Calculated properties

At the PBEsol on HSE06 geometries level, Zn$_{Sn}$ in tetragonal rutile stannic oxide (charge +1, spin 3/2, about Cs symmetry, nucleus: Sn with 6 O at 2.02 to 2.18 Å, 3.7 Å from the atom with the most spin, mean of 2 alike) (remark: a lower, rearranged state exists; not a gapped ground state in this method; the isotropic part lacks core polarization) shows an isotropic ¹¹⁹Sn hyperfine coupling constant A$_{iso}$ of 67.0 MHz and an anisotropic part (A∥ − a)/2 of the ¹¹⁹Sn hyperfine interaction of 1.10 MHz. According to r²SCAN+rVV10, the etch step (*Ge)GeH(OH)2 + HCl(g) → *GeH + GeHCl(OH)2(g) (HCl breaking the last Ge-Ge back bond) on slab of Ge(111) whose top-layer atoms are each capped with one H (1.25 nm² cell) (remark: its k-points omit Γ, so the gap may be too wide) has a vacuum-referenced energy of the slab's lowest unoccupied state after reaction and desorption of any volatile product of -3.20 eV. According to HSE06-D3(BJ)//r²SCAN+rVV10, the reaction In(CH3)2* → InCH3* + CH3* (decomposition of an adsorbed fragment; the group's CH3 moves to a surface Al atom that is three or more bonds from its site, and its In atom bonds to a surface As atom that is two bonds from its site) at two bonded surface atoms (Al-CH3 and As-In(CH3)2) on otherwise clean AlAs(110) (1.36 nm² cell) (remark: not checked against measurements) has an E$_{rxn}$ of 0.03 eV and a ΔE to the best-site product found of -0.40 eV. At the optB88-vdW//rev-vdW-DF2 level, Ru(cyclo[CH$_{2}$CHCHCHCHCH])/RuAl(110) (mixed Al/Ru termination) (remark: the same calculation in rev-vdW-DF2 missed its lab check; an adsorbate's ring lies on the surface, and has nearly left its metal) shows a formation energy referenced to solid Ru and gas-phase CH$_{4}$ and H$_{2}$ of 5.80 eV. According to DFT (PBEsol), Ru in place of Al at the NiAl(110)/AlN(000-1) (wurtzite, N-terminated) coincidence interface (one solute atom per 0.93 nm², matched at 8:11 surface cells, rotated by 12.4°, AlN strained by 3.7% and -2.7%) (remark: the same calculation in r2SCAN missed its lab check; an idealized interface, with no sites tried inside the AlN; the conductor would break within itself first) has a change in Griffith work of interfacial separation per solute atom (Rice-Wang, negative if embrittling), solute on the NiAl fracture surface of 0.10 eV. According to ωB97X-D3(BJ), the gas-phase protolysis TaHCp2(OH)2 + H2O → TaCp2(OH)3 + H2 has a newly formed Ta–O bond distance in product 1 of 1.94 angstrom, a MBO(Ta–O) for the new bond in the first product of 1.16, a first product's Hirshfeld charge on tantalum of 0.72 e, a new H-H bond length (product 2) of 0.76 angstrom and a bond order (Mayer) of the H-H bond created in the second product of 1.00. According to HSE06 hybrid DFT, Ge on Ga's site next to interstitial N in wurtzite GaN (space group P63mc) (net spin 2 μB at charge +2 and 1 μB at charge +1) (remark: the pair isn't bound at some charges) has a configuration-coordinate difference ΔQ between the q = +2 and q = +1 equilibrium geometries of 1.91 amu^½ Å and a ΔR$_{max}$ between charge states +2 and +1 of 0.10 angstrom. According to r²SCAN molecular dynamics, the recoil ejection of Cu from the surface of initially adsorbate-free Cu(111) slab with F added at an areal density of 4.6 nm⁻² (kick along the outward normal to the Cu atom, which has 9 Cu-Cu and 1 Cu-F bonds to the surface and lies 1.45 Å below the highest atom, 0.66 nm² cell at 0 K, one trajectory after a recoil of 5.57 eV) (remark: may be off, as the trajectory didn't conserve energy well) has an E$_{kin}$,⊥ of the Cu atom at 126.94 fs of 0.83 eV and an E$_{kin}$,⊥ of the Cu atom at 162.9 fs of 0.56 eV. At the DFT (PBEsol) level, the band of the umbrella of CH3 bonded to C (the higher in wavenumber of 2 such; 2 modes per cell) at the reacting site after the step Ru(dmbd)(CO)3 → Ru(dmbd)(CO)2* + CO* (dmbd = 2,3-dimethylbutadiene) on bare Mo(110) (1.1 nm² cell) (remark: not checked against measurements; the product may have lower forms) shows a surface-normal component of the infrared intensity per cell of 0.7 km/mol. At the HISS + one-dimensional multiphonon theory with HSE06 coupling level, interstitial C in monoclinic ZrO2 (space group P21/c) (net spin 1 μB at charge +1 and 0 μB at charge 0) (remark: one charge is never the lowest (negative U); near or past the s-wave limit, so it only shows fast capture; such values missed their lab check badly, and real capture can be far faster) shows a σ$_{n}$ (direct multiphonon, 300 K, q = +1) of 1.4e-14 cm². According to HSE06 hybrid DFT, H$_{i}$ in cuprite copper(I) oxide (net spin 1 μB at charge 0 and 0 μB at charge -1, in a metastable form at charge 0) (remark: one vibration describes it poorly; such values missed their lab check) has a mean number of phonons emitted (Huang–Rhys factor) on relaxing in charge state 0 from the charge -1 geometry of 23, a ħΩ (charge 0, 0/-1 configuration coordinate) of 15 meV, a mean number of phonons emitted (Huang–Rhys factor) on relaxing in charge state -1 from the charge 0 geometry of 17, a ħΩ (charge -1, 0/-1 configuration coordinate) of 15 meV, an emission FWHM at 0 K for electron capture in charge state 0 of 0.13 eV and a 0 K emission peak width (FWHM) for capture of a VBM hole by the -1 charge state of 0.14 eV. According to binary-encounter-Bethe (BEB) theory on G0W0 levels//ωB97X-D3(BJ), gaseous SiH2(NEt2) (name: (diethylamido)dihydridosilicon) (remark: not checked against measurements) has an electron-impact total ionization cross section (TICS) at 50 eV of 17.8 Å², an electron-impact total ionization cross section (TICS) at 70 eV of 18.6 Å², an electron-impact total ionization cross section (TICS) at 100 eV of 17.8 Å², an electron-impact total ionization cross section (TICS) at 200 eV of 13.8 Å², an electron-impact total ionization cross section (TICS) at 500 eV of 7.95 Å² and an electron-impact total ionization cross section (TICS) at 1000 eV of 4.78 Å². At the RPBE level, a single Ti adatom on bare CoSi2(111), ending in a Si-Co-Si trilayer (remark: the same calculation in r2SCAN+rVV10 missed its lab check on metal adatoms) shows an energy of adsorption from the free atom (negative for stable adsorption) of -6.009 eV. At the HSE06 on r²SCAN geometries level, an H atom (neighbours In at 1.80 Å (which has 4 O), In at 2.17 Å (5 O); nearest O at 2.48 and 2.69 Å) at interstitial H (charge -1; as H on metal; nearest metals In at 1.8 Å, In at 2.2 Å, Zn at 2.4 Å, Ga at 3.1 Å and Ga at 3.3 Å) in amorphous InGaZnO4 (remark: such values missed their lab check, which had only other elements; a learned potential made the glass; usually not the lowest form at this charge; includes a lasting rearrangement of the glass) shows a ²H QCC (C_Q) of 0.057 MHz and an EFG asymmetry parameter η of 0.10. According to CCSD(T)//ωB97X-D3(BJ), the gas-phase dissociation SiMe3(nBu) → SiMe3 + nBu (remark: not checked against measurements) has a bond cleavage energy at 0 K of 3.84 eV. According to HSE06 hybrid DFT, the Nb$_{Hf}$-Lu$_{Hf}$ associate in baddeleyite-type hafnia (charge -1, spin 1/2, about C1 symmetry, nucleus: Hf with 7 O at 2.04 to 2.24 Å, 3.41 Å from the atom with the most spin) has an atomic spin population (Voronoi partitioning) of 0.005 electrons and a d-projected spin magnetization within the atom's PAW sphere of 0.005 electrons.